Calculated properties

crystal  symmetry  case  functional  result
KCdAs  P4/nmm  (100) face, 6.8-Å-thick slab  HSE  mean NN distance 2.932 angstrom; film thickness (nucleus to nucleus) 4.814 angstrom; shortest nearest-neighbor distance 2.606 angstrom
Zr6N2O  Pnnm  (001) face, 4.9-Å-thick slab  r²SCAN  mean NN distance 2.118 angstrom; film thickness (nucleus to nucleus) 3.200 angstrom; shortest nearest-neighbor distance 2.054 angstrom
NbAuAl  I4mm  (100) face, 8.9-Å-thick slab  r²SCAN  mean NN distance 2.615 angstrom; film thickness (nucleus to nucleus) 7.386 angstrom; shortest nearest-neighbor distance 2.554 angstrom
YbCeSe3  Cmcm  (100) surface, 6.0 Å film  GGA-PBEsol  mean NN distance 2.806 angstrom; film thickness (nucleus to nucleus) 6.335 angstrom; shortest nearest-neighbor distance 2.667 angstrom
RbNa2Bi  Fm-3m  (110) face, 16.9-Å-thick slab  HSE  mean NN distance 3.316 angstrom; film thickness (nucleus to nucleus) 17.68 angstrom; shortest nearest-neighbor distance 3.155 angstrom
SrCaNi3  P3m1  (11-20) face, 4.0-Å-thick slab  r²SCAN  mean NN distance 2.429 angstrom; film thickness (nucleus to nucleus) 2.376 angstrom; shortest nearest-neighbor distance 2.269 angstrom
Mg2La3Au3Sn  Amm2  (010) face, 6.5-Å-thick slab  r²SCAN  mean NN distance 2.928 angstrom; film thickness (nucleus to nucleus) 4.793 angstrom; shortest nearest-neighbor distance 2.791 angstrom
Sc4Zr  I4/m  (110) face, 15.2-Å-thick slab  r²SCAN  mean NN distance 3.143 angstrom; film thickness (nucleus to nucleus) 14.14 angstrom; shortest nearest-neighbor distance 3.070 angstrom
BaAu2GeTe4  I222  (010) face, 7.9-Å-thick slab  HSE  mean NN distance 2.717 angstrom; film thickness (nucleus to nucleus) 7.493 angstrom; shortest nearest-neighbor distance 2.594 angstrom
Li2PdI6  P-31m  two-dimensional crystal, 1-layer slab  HSE06+D3  mean NN distance 2.732 angstrom; distance between the outermost atomic planes 3.154 angstrom; cell length a 7.062 angstrom
Nb3MoCN2  Immm  (100) face, 6.5-Å-thick slab  r²SCAN  mean NN distance 2.095 angstrom; film thickness (nucleus to nucleus) 4.718 angstrom; shortest nearest-neighbor distance 1.985 angstrom
NpAsS  P4/nmm  (100) surface, 3.8 Å film  GGA-PBEsol  mean NN distance 2.597 angstrom; film thickness (nucleus to nucleus) 3.103 angstrom; shortest nearest-neighbor distance 2.540 angstrom
VNiGa  P6_3/mmc  (10-10) face, 10.7-Å-thick slab  r²SCAN  mean NN distance 2.409 angstrom; film thickness (nucleus to nucleus) 9.726 angstrom; shortest nearest-neighbor distance 2.310 angstrom
Hf2CN  I41/amd  (101) surface, 8.1 Å film  r²SCAN  mean NN distance 2.150 angstrom; film thickness (nucleus to nucleus) 6.976 angstrom; shortest nearest-neighbor distance 2.074 angstrom
Pd7ZnSb2As2  I4/mmm  (100) face, 8.0-Å-thick slab  GGA-PBEsol  mean NN distance 2.510 angstrom; film thickness (nucleus to nucleus) 7.527 angstrom; shortest nearest-neighbor distance 2.383 angstrom
Co3PdNi  R3m  (11-20) face, 7.6-Å-thick slab  GGA-PBEsol  mean NN distance 2.373 angstrom; film thickness (nucleus to nucleus) 6.861 angstrom; shortest nearest-neighbor distance 2.300 angstrom